Simulation summary

Crystal, Symmetry, Functional, Formation enthalpy [eV/atom]
Sc4C2ON, I-4m2, r2SCAN meta-GGA, -1.7
Au₃Sn₂Bi₃, Cmcm, r2SCAN+rVV10, 0.0